Computed values

## pristine Cu(111), surface Cu atom (bonded to 9 Cu, and to Si of the adsorbate; level with the adsorbate-free surface's top heavy atom; one of 3 alike) beside reacted SiI4 (split into ISi (on Cu) and 3 × I (on Cu)), areal coverage of 1.14 per square nanometer
PBEsol ΔSCF on r²SCAN+rVV10 geometries results
remark: its lab check passed, but had no case like this; other products may be lower
Cu 2p3/2 binding energy (referenced to the Fermi level, calibrated to one measured line): 933.09 eV
Cu 2p3/2 relative binding energy (substrate line set to zero): 0.28 eV